Crystal; Space group; System; Method; Remark; Result
fifth intermediate in the aqueous cleavage of the Si-N bond of Si(NH2)2(OH)-N(SiH3)2 (a cluster model of silicon nitride) by H2F3⁻; -; "3 further explicit waters, etchant at 1 mol/L, associative path; at this point: adduct"; ωB97M-V/SMD//B3LYP-D4; -; "Si-N Wiberg bond order (bond to the leaving group) 0.37; intrinsic atomic orbital charge on the central Si 1.83 e; intrinsic atomic orbital charge on the leaving N -1.10 e"
α-quartz SiO₂(101̄0) with 7.6 vicinal silanols per nm²; -; etch step (*O)3Si(OH) + H2O(g) + H2O(g) → (*O)2Si(OH)2 + *OH + H2O(g) (H2O breaking the Si-O back bond, with a second H2O as the proton's relay), computational cell spanning 1.31 nm² in the surface plane; rev-vdW-DF2//r²SCAN+rVV10; "r2SCAN+rVV10 missed its lab check on barriers; a better way to the gas may need less; a lower path may exist"; overall barrier (largest rise from any state to a later one, desorption included) 2.99 eV
Ti monomer on monolayer MoTe₂; -; -; r²SCAN+rVV10; -; "distance to the nearest Te atom (at the easiest hop's saddle) 2.73 Å; height above the clean surface's outermost atom (at the easiest hop's saddle) 1.93 Å; Bader charge (at the easiest hop's saddle) 0.72 e; magnitude of its Hirshfeld spin moment (at the easiest hop's saddle) 2.70 μB"
monoclinic hafnium oxide; P2₁/c; N(O)-Zr(Hf), charge +2, spin 1/2, on the O site with 3 Hf at a mean 2.08 Å, about C1 symmetry, nucleus: Hf with 7 O at 2.06 to 2.28 Å, 3.09 Å from the atom with the most spin; r²SCAN on HSE06 geometries; -; net spin on the atom (in its Voronoi cell) 0.006 electrons
Mg3CdTe4; P-43m; Ge on Cd's site, an ordered alloy, in the growth that favours it most, with chemical potentials relative to the elements of 0 eV for Ge and -0.9 eV for Cd; r²SCAN+rVV10 with HSE06 band edges; not checked against measurements; "formation energy with Fermi level at valence band top (charge +2) -0.74 eV; formation energy with Fermi level at valence band top (charge +1) -0.15 eV; formation energy with Fermi level at valence band top (charge 0) 0.93 eV; formation energy with Fermi level at valence band top (charge -1) 3.82 eV; formation energy with Fermi level at valence band top (charge -2) 7.04 eV; formation energy with Fermi level in mid gap 0.93 eV"
amorphous In-Ga-O with In:Ga = 1:1; -; "Ga atom (bonded to 4 O; 3.96 Å from the defect) at an O vacancy holding one H (charge +1; as H on metal; the missing O was bonded to 1 In and 2 Ga; nearest metals Ga at 1.6 Å, In at 2.2 Å, Ga at 2.8 Å, In at 3.4 Å and Ga at 3.6 Å)"; DFT (r2SCAN); "not checked against measurements; a learned potential made the glass; includes a lasting rearrangement of the glass; without the cell's charged background, about 0.2 eV higher per unit of positive charge; with the core hole its sign may differ"; "initial-state Ga 1s binding-energy shift (relative to its element's mean in the defect-free film) 0.28 eV; initial-state Ga 1s binding-energy shift (relative to the same atom without the defect) -0.04 eV"
initially bare (110) surface of rutile GeO₂ after exchanging 0.9 oxygen atoms per square nanometer for 2 chlorine atoms apiece; -; reaction O(surface) + 2 HCl(g) → 2 Cl(surface) + H2O(g), simulation cell with a 1.07 nm² cross-section parallel to the surface; RPBE//r²SCAN+rVV10; "not checked against measurements; sensitive to the slab's thickness"; mean reaction energy (from zero up to this coverage) -0.45 eV
NaCl-type ZnO with Al on 12.5% of cation sites, compensated by 6.25% cation-site vacancies; -; 0 GPa, Zn₃₉Al₆O₄₈ quasirandom supercell, single configuration; r²SCAN+rVV10; -; volume per cation site 18.74 Å³
Si strained to the in-plane lattice of Si₀.₇₅Ge₀.₂₅(001); -; "Si atom (bonded to 4 Si at 2.36 to 2.37 Å; 2.9 Å from the defect's centre; 2.0 Å into the Si from the interface) at interstitial H (charge -1; 1.9 Å into the Si from the interface) in a stack"; PBEsol ΔSCF on HSE06 geometries; "atoms' shifts narrowly missed their lab check; one small model of the interface; the frozen core made Si's shifts 12% too large in test molecules; includes this model's interface dipole"; "core-level Si 2p binding-energy shift (relative to the mean line inside the Si0.75Ge0.25 without the defect) -0.24 eV; initial-state part of the Si 2p shift (relative to the mean line inside the Si0.75Ge0.25 without the defect) -0.26 eV; final-state (screening) part of the Si 2p shift (relative to the mean line inside the Si0.75Ge0.25 without the defect) 0.02 eV"
HfF₄(1̄11); -; reaction Hf(hfac)3* + F* + Hhfac(g) → Hf(hfac)4* + HF(g) at a top Hf atom (originally bonded to 6 F), simulation cell with a 1.78 nm² cross-section parallel to the surface; HSE06-D3(BJ)//r²SCAN+rVV10; "not checked against measurements; a state may be metastable"; reaction energy of the ligand's uptake 1.29 eV
Si–Si scission by F⁻(aq) at SiF₂-Si in a Si(100) cluster model (edge site, H-terminated Si10 cage); -; explicit solvation by 3 further H2O, 1 mol dm⁻³ etchant, by an associative mechanism; ωB97M-V/C-PCM//B3LYP-D4; this method missed its lab check; log10 of the Eyring rate per bond in s⁻¹ (25 °C, 1 mol/L of etchant) 6.1
monoclinic YAl₃N₄; Cm; Re(Al), alloy with ordered site occupancy, 2a crystallographic site with 4 adjacent nitrogen atoms, 1.96 Å away on average; r²SCAN with HSE06 band edges; a charge may not be stable; "zero phonon line (hole capture at charge +1) 2.21 eV; relaxation energy (hole capture at charge +1) 1.01 eV; mean phonon energy (hole capture at charge +1) 53 meV; lower bound on the Huang Rhys factor (hole capture at charge +1) 19.0; classical barrier to nonradiative capture (hole capture at charge +1) 0.35 eV; emission width at 300 K (hole capture at charge +1) 0.62 eV"
WSi2; I4/mmm; V migration by the interstitial mechanism; DFT (r2SCAN); not checked against measurements; "migration barrier (within the (001) plane) 1.02 eV; migration barrier (in all three dimensions) 2.34 eV"
aqueous cleavage of the Si-O bond of Si(OH)3-OB(OH)3⁻ (a cluster model of borosilicate glass) by HO2⁻ (keeping its O-O bond); -; plus 3 explicit H2O, etchant conc. 1 M, proceeding associatively on a path other than the lowest found; LC-ωPBE-D3(BJ)/SMD//B3LYP-D4; "this method missed its lab check; continuum solvation is poor at so high a charge"; Gibbs energy barrier at 25 °C (largest rise from the reactants or any minimum reached first) 71.0 kJ/mol
Os2Al3; I4/mmm; free-standing 1.06 nm diameter [100] nanowire, 20 atoms per repeat, as Al12Os8; DFT (r2SCAN); "this method missed its lab check on elements' work functions; magnetic here, unlike the bulk, perhaps spuriously"; work function 4.27 eV
pristine Ir(111); -; "band of the symmetric C-H stretch of CH2 bonded to C and Ir (mixed with the antisymmetric C-H stretch of CH3 bonded to C; one mode per cell) at the reacting site before the step Et* + H* → C2H6 (earlier: C2H6 dissociates at a bond to H), cell covering 1.0 square nanometres"; r²SCAN+rVV10; not checked against measurements; infrared intensity (per cell, field normal to the surface) 3.9 km/mol
W-O bond breaking by H2O in the water-solvated WO₂(OH)-OWO₂OH cluster model of WO₃; -; +3 explicit H2O, pure H2O, hydrolysis; LC-ωPBE-D3(BJ)/SMD//B3LYP-D4; "this method missed its lab check; the metal has fewer neighbors than in many solids, so may react far more easily than its film; the metal may hold too few waters; ωB97M-V's barriers on metals are below measured ones; forms with a further bridge, which can be much lower, were left out"; "Gibbs energy barrier at 25 °C (largest rise from the reactants or any minimum reached first) 36.9 kJ/mol; log10 of the Eyring rate per bond in s⁻¹ (25 °C, in pure water) 6.3"
bond-breaking step HCOOH* → HCOO* + hydrogen adatom on molybdenum (110) with a preadsorbed CH₂CHCHCH₂ density of 1.8 nm⁻²; -; 1.12 nm² of surface per periodic cell; optB88-vdW//rev-vdW-DF2; "the same calculation in rev-vdW-DF2 missed its lab check on clean surfaces' barriers; the layer has a lower arrangement that the search missed; any barrier to entering the layer is left out"; energy of the transition state relative to the gas-phase reactant -1.10 eV
dimerized Si(100) (2×1) with a single H chemisorbed on every dimer atom; -; one impact of a neutral 50 eV Ar atom, incident at 75° from the normal, on a line that passes 1.98 Å from H 1.4 Å above the top and 1.01 Å from H 1.4 Å above the top, slab at 0 K, at the moment of the greatest force on the projectile; DFT (r2SCAN); "not checked against measurements; one trajectory, not a mean"; potential energy (relative to the slab at rest and the projectile far away) 2.50 eV
hexagonal pentatitanium trisilicide; P6₃/mcm; interstitial S (Sᵢ) diffusion; RPBE on rescaled r²SCAN geometries; "not checked against measurements; a lower path may have been missed"; "migration barrier for diffusion along [001] (without zero-point energy) 3.10 eV; migration barrier for diffusion along [001] (with zero-point energy from r2SCAN) 3.09 eV"
amorphous In-Zn-O with In:Zn = 1:3; -; "O atom (bonded to 2 In and 2 Zn; 3.15 Å from the defect) at an O vacancy (charge 0; the missing O was bonded to 3 In and 1 Zn; nearest metals In at 1.8 Å, In at 2.0 Å, Zn at 2.5 Å, In at 2.7 Å and In at 3.5 Å)"; DFT (r2SCAN); "such values missed their lab check; a learned potential made the glass; it may ionize in a larger cell"; "quadrupole coupling C_Q of ¹⁷O 2.62 MHz; field-gradient asymmetry η 0.32"
wurtzite gallium nitride; P6₃mc; B(Ga)-Mn(Ga), charge state 0, C1 symmetry; PBEsol at r²SCAN's lattice; -; mean distance from B to 4 N neighbours (for the defect's B) 1.652 Å
amorphous In-Zn-O with In:Zn = 1:1; -; In atom (bonded to 6 O at 2.13 to 2.27 Å), defect-free, melt-quenched sample 6; DFT (r2SCAN); "such values missed their lab check, which had only other elements; a learned potential made the glass"; "quadrupole coupling C_Q of ¹¹⁵In -82 MHz; field-gradient asymmetry η 0.62"
the gas-phase dissociation PdCl2(tmeda) → PdCl(tmeda) + Cl; -; tmeda: tetramethylethylenediamine; PBE0-D3(BJ)//ωB97X-D3(BJ); not checked against measurements; bond dissociation energy at 0 K 3.34 eV
gaseous CMe2; -; name: dimethylcarbon; binary-encounter-Bethe (BEB) theory on G0W0 levels//ωB97X-D3(BJ); "not checked against measurements; a ground state's spin is unsure"; "total electron-impact ionization cross section at 70 eV 8.70 Å²; total electron-impact ionization cross section at 100 eV 8.39 Å²; total electron-impact ionization cross section at 200 eV 6.56 Å²; total electron-impact ionization cross section at 500 eV 3.80 Å²; total electron-impact ionization cross section at 1000 eV 2.29 Å²"
ferroelectric LiNbO3; R3c; Ag on Nb's site, with the pure elements as reservoirs; hybrid DFT (HSE06); "an unsure finite-size correction; a hybrid suits this metal reservoir poorly; not checked against measurements"; formation energy with Fermi level at valence band top (charge +6) 7.53 eV
InGaZnO4; P2/m; N on O's site next to Si on Ga's site, with its cations ordered, on the O site with 2 Ga + 2 Zn neighbours at a mean 2.03 Å, net spin 1 μB at charge +1 and 0 μB at charge 0; DD-r²SCAN; -; "transition level above valence band (+1/0) 2.21 eV; transition level below conduction band (+1/0) 1.87 eV"
bare C54-TiSi2(001); -; S atom (bonded to 2 O, and to Si of the surface) of intact adsorbed SO2, coverage 0.64 per nm²; r²SCAN+rVV10; "the thin slab distorts; the surface is metastable, as it has a lower form; at best metastable, as a reacted form is lower"; "shortest bond length S-O 1.55 Å; longest bond length S-O 1.65 Å; bond length S-Si (to the surface) 2.34 Å; height above the adsorbate-free surface's top heavy atom 2.0 Å"
(213̄1) twin boundary in hcp Ru with Pd solute; -; most compressed Ru substitutional site, solute coverage 1/0.93 nm⁻²; DFT (r2SCAN); this method missed its lab check; segregation energy from a substitutional site in bulk Ru (negative if bound) -0.11 eV
bare W(110) surface; -; "N atom (in C4H12N2Ti; bonded to 2 C and Ti) of the adsorbed product of the step Ti(NMe2)3* → Ti(NMe2)2* + NMe2* (earlier: Ti(NMe2)4 dissociates at its bond to NMe2), θ = 0.88 nm⁻²"; r²SCAN ΔSCF on r²SCAN+rVV10 geometries; "its lab check passed, but had no case like this; the product may have lower forms; the hole is probably overscreened in this small cell"; core-level N 1s binding energy (from the Fermi level, calibrated to one measured line) 397.74 eV
F/Si₀.₅Ge₀.₅(100)-(2×1) at a coverage of one F on each dimer atom; -; "etch step F2(g) → F (on a further Ge) + F (on the site's neighbour Si and a further Ge), with the surface's Si-Ge parted (the first reaction of F2 near the Si-Si back bond of (*Si)2SiF2; once the site has reacted with 1 F2), near the site: one Si that starts bonded to Si at 2.33, Ge at 2.39, Ge at 2.39 and Ge at 2.40 Å, 1.22 nm² cell"; HSE06-D3(BJ)//r²SCAN+rVV10; "its k-points omit Γ, so the gap may be too wide; one random arrangement of the alloy"; "calculated gap of the thin slab with its surface states (before the step) 1.91 eV; highest occupied level of the slab (before the step, relative to vacuum) -7.36 eV; lowest unoccupied level of the slab (before the step, relative to vacuum) -5.45 eV; calculated gap of the thin slab with its surface states (at the transition state) 1.59 eV; calculated gap of the thin slab with its surface states (with the products adsorbed) 1.63 eV"
elementary step SiBrI₂* + * → SiBrI* + I* on Mo₅Si₃(110) with Si termination; -; -; rev-vdW-DF2; "the saddle is mainly another motion than the bond's breaking; further bonds break past the saddle"; "Si-I distance in the transition state (breaking bond) 2.99 Å; magnitude of the transition state's imaginary frequency (rigid slab) 101 cm-1; net Bader charge on the adsorbate in the transition state -0.66 e; zero-point correction to the forward barrier -0.01 eV"